{"formula": "Sn5SSe4", "sg": "I4/mmm", "case": "(001) surface, 14.8 Å film", "xc": "HISS", "electron affinity [eV]": 3.76}